First-principles data

r²SCAN ΔSCF predicts that the Zn-Sn pair (ZnGa–SnGa) in zinc-blende GaAs (charge 0, atom: As with 2 Ga at 2.44 Å, 1 Zn at 2.45 Å and 1 Sn at 2.58 Å, 2.5 Å from the defect) (remark: such values missed their lab check; one k-point can split like atoms by about 0.3 eV) has an As 3d BE shift vs. pristine crystal of -0.01 eV, an initial-state contribution to the As 3d core-level shift relative to the perfect crystal of 0.00 eV and a final-state contribution to the As 3d core-level shift relative to the perfect crystal of -0.01 eV. rev-vdW-DF2 predicts that an ordered monolayer of the thiol C12H23F3S (R-SH → RS* + H*, R = 12,12,12-trifluorododecyl, H* on a surface anion) on bare rutile SnO2(110) (3.11 molecules per nm², 2 per cell) (remark: this kind of calculation missed its lab check; sensitive to the slab's thickness; such changes were mostly too negative) has a Φ_coated − Φ_uncoated (step in E_vac at zero band bending) of -0.33 eV. rev-vdW-DF2 predicts that the band of the wag of SiH2 bonded to N and O (mixed with the scissor of SiH2 bonded to N and O; one mode per cell) at the reacting site before the step O-H* + O-SiH2(NEt2)* → (O)2SiH2* + HNEt2 (earlier: SiH2(NEt2)2 binds at O-H and loses NEt2 as HNEt2) on amorphous InGaZnO4 with a surface OH density of 6.9 nm⁻² (computational cell 1.2 nm² in area) (remark: not checked against measurements; one small patch, and a learned potential made the glass) has an IR intensity per cell with the field normal to the surface of 0.3 km/mol. r²SCAN predicts that an O atom (bonded to 2 In and 1 Ga; 2.84 Å from the defect) at an O vacancy holding two H (charge +2; as one H on metal and a hydroxyl; the missing O was bonded to 2 Ga and 1 Zn; nearest metals Ga at 1.8 Å, Zn at 1.9 Å, Ga at 2.8 Å, Ga at 3.2 Å and In at 3.5 Å) in amorphous In-Ga-Zn oxide (In:Ga:Zn = 10:1:1) (remark: not checked against measurements; a learned potential made the glass; without the cell's charged background, about 0.2 eV higher per unit of positive charge; with the core hole its sign may differ) has a ΔEB(O 1s, initial state) with respect to the pristine-film O average of 0.35 eV and a change in the atom's initial-state O 1s binding energy on introducing the defect of -0.02 eV. LAK on r²SCAN geometries gives an O atom (bonded to 4 Zn; 3.26 Å from the defect) at an O vacancy holding one H (charge +1; as H on metal; the missing O was bonded to 4 Zn; nearest metals Zn at 1.9 Å, Zn at 2.0 Å, Zn at 2.1 Å, Zn at 3.1 Å and Zn at 3.1 Å) in amorphous ternary oxide containing indium and zinc in a mole ratio of 1 to 5 (remark: such values missed their lab check; a learned potential made the glass) a C_Q(¹⁷O) of -1.30 MHz. DD-PBE0 on HSE06 geometries gives the W-Al pair (WHf–AlZr) in hafnium zirconium oxide HfZrO4 (#7) (polar orthorhombic phase, Hf and Zr in alternate (001) planes, charge -2, spin 3/2, about C1 symmetry, nucleus: W with 6 O at 2.08 to 2.24 Å, part of the defect and with the most spin) a net unpaired spin inside the atomic Voronoi polyhedron of 2.183 electrons. LAK on r²SCAN geometries predicts that a Ga atom (bonded to 5 O; 3.59 Å from the defect) at an O vacancy holding one H (charge -1; as H on metal; the missing O was bonded to 1 In and 2 Ga; nearest metals Ga at 1.8 Å, In at 2.1 Å, Ga at 2.4 Å, In at 3.0 Å and Ga at 3.6 Å) in amorphous ternary oxide containing indium and gallium in a mole ratio of 1 to 2 (remark: such values missed their lab check; a learned potential made the glass; it may ionize in a larger cell; metals trap two of the electrons, and in HSE06 such forms are almost never as stable as charge +1) has a gallium-71 quadrupolar coupling C_Q of 11.1 MHz. HSE06//r²SCAN+rVV10 gives the removal of one surface atom as GeO(g) on (100) surface of Si0.5Ge0.5, reconstructed p(2×2) with buckled dimers and initially bare, after adsorbing 1.6 O per square nanometre (periodic surface cell, 1.23 nm² in area) (remark: not checked against measurements; a rebuilt layer, which a real surface needn't reach; an upper bound; one random arrangement of the alloy) a ΔE_rem (minimum over sites found, any ligands supplied by the surface) of 4.78 eV. r²SCAN predicts that zirconium interstitial in amorphous W64B20N16 (largest interstitial voids as initial sites, relaxed, arithmetic mean over sites) (remark: this method missed its lab check; a learned potential made the glass; other atoms move most in some hops; single hops understate the barrier to diffusion) has a lowest barrier for a single hop of 2.77 eV and a solution energy at the transition state of the lowest-barrier hop (bulk Zr reference) of 2.38 eV. r²SCAN gives the recoil ejection of MoN from the surface of initially clean Mo(110) with 3.6 N atoms added per nm² (kick along the outward normal to the group MoN as a whole with ligands that it shared with its neighbours, which has 10 Mo-Mo and 2 N-Mo bonds to the surface and whose Mo lies 1.08 Å below the highest atom, 0.84 nm² cell at 0 K) a mean length of the Mo-Mo bonds anchoring it to the surface, before the kick of 2.89 Å, a mean length of its N–Mo bonds with the surface prior to the kick of 2.06 Å, a Mo-N bond length within the group before the kick of 1.96 Å, a total Bader charge of the group before recoil of -0.81 e, a Bader charge on the kicked Mo atom before the kick of 0.34 e and a mean Bader charge on the bonded Mo neighbors before the kick of 0.14 e. RPBE-D3(0) on r²SCAN+rVV10 geometries predicts that one Br atom on free-standing graphene with a divacancy rebuilt as three pentagons and three heptagons (remark: barely checked against measurements) has an adsorption energy at the most favorable site (isolated-atom reference, positive if exothermic) of 1.15 eV, an E(adsorbed) − E(sheet) − ½E(Br2), deepest site of -0.04 eV and an energy of the deepest site relative to adsorption on the pristine sheet of -0.35 eV. optB86b-vdW on r²SCAN geometries predicts that Ir on Ru's site in RuAl (Pm-3m) (rich limits set by the pure elements or spontaneous vacancies, ignoring other compounds) (remark: not checked against measurements) has an Ir impurity formation energy in the Ru-rich limit, referenced to bulk Ir of -0.86 eV and an Ir impurity formation energy in the Al-rich limit, referenced to bulk Ir of -2.12 eV.